Computed values

| Compound | Symmetry | System | Method | Remark | Result |
|---|---|---|---|---|---|
| Pt4NiAu | P4/mmm | - | LDA (VWN) | - | total magnetic moment per atom 0.14 μB per atom |
| Al2ZnGeO6 | R3 | - | HISS+SOC | - | atomic volume 8.9 Å3/atom |
| CrGe2 | I4/mmm | - | DFT (LDA) | - | formation enthalpy 0.03 eV per atom |
| YBiO2I2 | P4mm | - | rVV10 | - | electron band mass 0.23 m_e |
| Cs2SrPb2Se4 | C2/m | - | SevenNet-l3i5 (machine-learned potential) | - | B_0 16 GPa |
| YTl2BiSe2S2 | P2/m | - | hybrid DFT (HSE06) | - | calculated E_gap 1.19 eV |
| ordered Sc0.5In0.25Ga0.25N | P4mm | - | hybrid DFT (HSE06) | - | calculated direct band gap 1.599 eV |
| ZrNbAlC | P-6m2 | - | TPSS | - | formation enthalpy -0.68 eV per atom |
| Ca4PdPtAu2P4 | Imm2 | - | DFT (r2SCAN) | - | theoretical density 6.649 g/cm³; average nearest-neighbor distance 2.620 Å; cell parameter a 4.137 Å; unit-cell edge length b 16.50 Å; lattice parameter c 7.167 Å; average distance from Pd to its 3 nearest neighbors 2.404 Å |
| MgLaCu2 | Fm-3m | +1.2% isotropic strain within the (111) plane | DFT (LDA) | doubtful | ΔE vs. the undeformed cell -0.210 meV per atom |
| ordered In0.4Al0.6As0.6Sb0.4 | R3m | - | DFT (PBEsol) | - | lowest Γ-point phonon frequency excluding acoustic modes (imaginary reported as negative) 26.86 cm-1 |
| VZn3 | Pm-3m | - | DFT (PBEsol) | - | mean density of states in a window of roughly ±0.2 eV centred on E_F 0.471 states/eV per atom; average electron speed at the Fermi level 3.751 10⁵ m/s; Voigt–Reuss–Hill shear modulus 76.35 GPa; aggregate Young's modulus Y (VRH) 193.4 GPa; single-crystal elastic constant C11 205.4 GPa; single-crystal elastic constant C12 104.3 GPa |
| YOBr | R-3m | - | rVV10 | - | atomic volume 21.3 Å3/atom |
| Na2HgO2 | I4/mmm | - | PET-OMAD-S+D3(BJ) (machine-learned potential) | - | average lattice thermal conductivity at 300 K 7.254 W m⁻¹ K⁻¹; lattice thermal conductivity κ_⊥ (normal to c) at 300 K 6.793 W m⁻¹ K⁻¹; lattice contribution to the c-axis thermal conductivity at 300 K 8.177 W m⁻¹ K⁻¹; lattice thermal conductivity (κ_xx + κ_yy + κ_zz)/3 at 300 K with one isotope per element 7.306 W m⁻¹ K⁻¹ |
| ScGaAlN3 | Imm2 | -0.75% axial strain in the [010] direction | DFT (PBEsol) | doubtful | average lattice thermal conductivity at 300 K 8.312 W m⁻¹ K⁻¹; lattice thermal conductivity (κ_xx + κ_yy + κ_zz)/3 at 300 K with one isotope per element 8.329 W m⁻¹ K⁻¹ |
| BaCa4Zn | P4/mmm | - | DFT (PBEsol) | - | atomic volume 37.0 Å3/atom |